| Formula | System | Functional | Remark | Result |
|---|---|---|---|---|
| BuNH2 adsorbed on diamond(100)-(2×1), with one H on each dimer atom | molecular adsorbate, areal density 0.99 nm⁻² | ωB97M-V//r2SCAN+rVV10 | not checked against measurements | energy of adsorption, negative when adsorption is favorable -0.51 eV |
| Hf(NEtMe)4 adsorbed on fluorinated α-Al2O3(0001), with 15.3 bridging F per nm² | molecular adsorbate, areal density 0.73 nm⁻² | HSE06-D3//r2SCAN+rVV10 | not checked against measurements | energy of adsorption, negative when adsorption is favorable -0.94 eV |
| Cu(111) with adsorbed PH3 and no other surface species or termination layer | molecular adsorbate, areal density 1.14 nm⁻² | vdW-DF2 | the same calculation in r2SCAN+rVV10 missed its lab check | energy of adsorption, negative when adsorption is favorable -0.42 eV |
| BH3 on 1 ML H-capped Si(111) (one H atop each top Si) | molecular adsorbate, areal density 0.87 nm⁻² | HSE06-D3//r2SCAN+rVV10 | not checked against measurements; counts from the monomer, though the vapour can be largely dimers | energy of adsorption, negative when adsorption is favorable -0.89 eV |
| MoOI2 adsorbed on the Mo (111) facet | - | RPBE//rev-vdW-DF2 | the same calculation in rev-vdW-DF2 missed its lab check; a bond is so stretched that an adsorbate may be little more than its pieces | Ead (negative = bound) -5.38 eV; ΔEf [Mo(s), HI(g), H2O(g), H2(g) reference] -4.95 eV |
| Ga(NMe2)3 adsorbed on bare β-Ga2O3(010) | molecular adsorbate, areal density 0.73 nm⁻² | r2SCAN+rVV10 | not checked against measurements; counts from the monomer, though the vapour can be largely dimers; the surface is metastable, as it has a lower form; at best metastable, as a reacted form is lower in r2SCAN+rVV10 | energy of adsorption, negative when adsorption is favorable -5.08 eV |
| AlI adsorbed on Al/Ni-terminated NiAl(110) precovered with 3.2 I per nm² | 0.94 nm² cell | RPBE//rev-vdW-DF2 | the same calculation in rev-vdW-DF2 missed its lab check on clean surfaces | Ead (negative = bound) -2.16 eV; change in adsorption energy relative to the clean surface (positive = weaker binding) -0.11 eV |
| EtSH adsorbed on bare β-Si3N4(0001) | molecular adsorbate, areal density 0.67 nm⁻² | CCSD(T)-corrected RPA+rSE//r2SCAN+rVV10 | not checked against measurements; the surface is metastable, as it has a lower form; at best metastable, as a reacted form is lower in r2SCAN+rVV10 | energy of adsorption, negative when adsorption is favorable -1.87 eV |
| MeSH adsorbed on dried amorphous SiO2, with strained, exposed Si and 1.4 free OH per nm² | molecular adsorbate, areal density 0.69 nm⁻² | RPBE-D3//r2SCAN+rVV10 | the same calculation in r2SCAN+rVV10 missed its lab check; one small patch, and a learned potential made the glass; the surface is metastable, as it has a lower form | energy of adsorption, negative when adsorption is favorable -0.87 eV |
| atomic Cl adsorbed on chlorinated monoclinic HfO2(-111), with 2.3 terminal Cl and 6.9 bridging Cl per nm² | coverage of 0.76 nm⁻² | rev-vdW-DF2//r2SCAN+rVV10 | not checked against measurements | energy of adsorption, negative when adsorption is favorable -0.66 eV; E(adsorbate/surface) − E(surface) − ½E(Cl2) 0.75 eV |
| SiH2 adsorbed on TiN(111), with a full layer of NH in the places of the next N | coverage 1.08 per nm², intact | r2SCAN+rVV10 | not checked against measurements; an idealized termination | energy of adsorption, negative when adsorption is favorable -3.15 eV |
| cyclo[C(CCH2)CHCHCHCH] on Ni-terminated δ-Ni2Si(100) (axes b < a < c) | - | rev-vdW-DF2 | this method missed its lab check | Ead (negative = bound) -3.00 eV; formation energy w.r.t. CH4(g) + H2(g) 7.19 eV |
| Al(CH3)3 adsorbed on Ru(10-11) | - | r2SCAN+rVV10//rev-vdW-DF2 | the same calculation in rev-vdW-DF2 missed its lab check; some starts fell apart, so it may be short-lived | Ead (negative = bound) -2.67 eV; E_form (ref. Al(s), CH4(g), H2(g)) -0.49 eV |
| Pt(MeCp)Me3 adsorbed on bare MgO(100) | molecular adsorbate, areal density 0.71 nm⁻² | ωB97M-V//r2SCAN+rVV10 | not checked against measurements | energy of adsorption, negative when adsorption is favorable -0.77 eV |
| W(NtBu)2(NMe2)2 adsorbed on bare C54-TiSi2(001) | molecular adsorbate, areal density 0.64 nm⁻² | rev-vdW-DF2 | not checked against measurements; partly dissociated, with a bond stretched by over 18%; the thin slab distorts; the surface is metastable, as it has a lower form; a bond of the surface opens | energy of adsorption, negative when adsorption is favorable -3.29 eV |
| AlHMe2 adsorbed on Si0.5Ge0.5(100)-(2×1), with one H on each dimer atom | molecular adsorbate, areal density 0.82 nm⁻² | rev-vdW-DF2//r2SCAN+rVV10 | not checked against measurements; one random arrangement of the alloy; counts from the monomer, though the vapour can be largely dimers | energy of adsorption, negative when adsorption is favorable -0.65 eV |